Compound; System; Theory; Remark; Heat of reaction at 298 K (ΔH) [eV]
the reaction Rh(hfac)(CO)2(g) + 9/4 N2H4(g) → Rh(s) + CO2(g) + 4 HCN(g) + 2 CO(g) + 1/4 N2(g) + 6 HF(g); hfac: hexafluoroacetylacetonate; CCSD(T) with measured sublimation enthalpies; -; -0.88
reaction Ni(Me-amd)2(g) + Al(C2H5)3(g) → Ni(s) + Al(Me-amd)(C2H5)2(g) + CH3NC(CH3)NCH2(g) + C2H6(g); Me-amd: N,N'-dimethylacetamidinate; ωB97M(2) with measured sublimation enthalpies; the same calculation in ωB97M-V missed its lab check; -1.27
reaction TiCpCl3(g) + 7/2 SiH4(g) → TiSi2(s) + CpH(g) + 3/2 SiCl2(g) + 13/2 H2(g); -; ωB97M-V with measured sublimation enthalpies and rev-vdW-DF2's formation energy of the solid; this method missed its lab check; 1.73
reaction 1/2 [RuCl2(CO)3]2(g) + H2O(g) → Ru(s) + CO2(g) + 2 CO(g) + 2 HCl(g); -; ωB97M-V with measured sublimation enthalpies; this method missed its lab check; 1.34
W(CO)₆ (g) + 3 H₂O₂ (g) = W (s) + 6 CO₂ (g) + 3 H₂ (g); -; ωB97M-V with measured sublimation enthalpies; this method missed its lab check; -10.94